Computed values

## tetragonal MgGa2SnN4 (space group I-42m, #121), gap: HSE06, wavelength: 532, thickness: 500
r2SCAN with independent particles and HSE06's gap, at 532 nm results
refractive index n at 532 nm (below the direct band gap): 2.49
birefringence Δn at 532 nm for a photon energy below the direct gap: 0.000

## double perovskite Sr2MgWO6 (space group I4/m, #87), gap: own, wavelength: 532, thickness: 500
r2SCAN with independent particles and HSE06's gap, at 532 nm results
refractive index n at 532 nm (below the direct band gap): 2.10
birefringence Δn at 532 nm for a photon energy below the direct gap: 0.008